HSE06 run on ordered Hf0.5Zr0.5O2 (space group Pc, monoclinic), (Al_{Hf} + N_{O}) complex, polar orthorhombic phase, Hf and Zr in alternate (001) planes, charge -1, spin 1/2, on the O site with 2 Hf and 1 Zr at a mean 2.11 Å, about C1 symmetry, nucleus: Zr with 6 O at 2.01 to 2.34 Å and 1 N at 2.25 Å, 2.25 Å from the atom with the most spin (remark: this charge is never the stable one; the isotropic part is numerically unsure by about 3 MHz; the isotropic part lacks core polarization) finished: isotropic component of the ⁹¹Zr hyperfine tensor = 8.93 MHz
DD-PBE0 on HSE06 geometries run on m-hafnium oxide, (W_{Hf} + Zr_{Hf}) complex, charge +1, spin 1/2, about C1 symmetry, nucleus: Zr with 7 O at 2.04 to 2.29 Å, part of the defect, 3.45 Å from the atom with the most spin (remark: hardly checked against measurements for such a metal; the isotropic part is numerically unsure by about 3 MHz; the isotropic part lacks core polarization) finished: isotropic component of the ⁹¹Zr hyperfine tensor = -1.59 MHz
HSE06 run on monoclinic ZrO2 (space group P21/c), Hf on Zr's site next to interstitial O, charge -1, spin 1/2, about C1 symmetry, nucleus: Zr with 8 O at 2.07 to 2.33 Å, 2.11 Å from the atom with the most spin (remark: this charge is never the stable one; the isotropic part is numerically unsure by about 3 MHz; the isotropic part lacks core polarization) finished: isotropic component of the ⁹¹Zr hyperfine tensor = 15.4 MHz
r2SCAN on HSE06 geometries run on zirconium silicate (space group I41/amd, tetragonal), (Al_{Si} + Y_{Zr}) complex, charge -1, spin 1/2, about Cs symmetry, nucleus: Zr with 8 O at 2.11 to 2.28 Å, 2.28 Å from the atom with the most spin (remark: the isotropic part is numerically unsure by about 3 MHz; the isotropic part lacks core polarization; in a test radical the isotropic part was over 25% off the all-electron value) finished: isotropic component of the ⁹¹Zr hyperfine tensor = 7.02 MHz
r2SCAN on HSE06 geometries run on alpha-alumina, (Ca_{Al} + Zr_{Al}) complex, charge +2, spin 1, about C1 symmetry, nucleus: Zr with 6 O at 2.00 to 2.10 Å, part of the defect, 5.35 Å from the atom with the most spin (remark: the isotropic part is numerically unsure by about 3 MHz; the isotropic part lacks core polarization; in a test radical the isotropic part was over 25% off the all-electron value) finished: isotropic component of the ⁹¹Zr hyperfine tensor = 0.21 MHz
r2SCAN on HSE06 geometries run on aluminum nitride, (Zn_{Al} + Zr_{Al}) complex, charge -1, spin 1/2, about Cs symmetry, nucleus: Zr with 5 N at 1.99 to 2.70 Å, part of the defect and with the most spin (remark: hardly checked against measurements for such a metal; much of the isotropic part may be the PAW potential's error; the isotropic part is numerically unsure by about 3 MHz; the orbital term is left out, and may be large; the isotropic part lacks core polarization; in a test radical the isotropic part was over 25% off the all-electron value) finished: isotropic component of the ⁹¹Zr hyperfine tensor = 86.0 MHz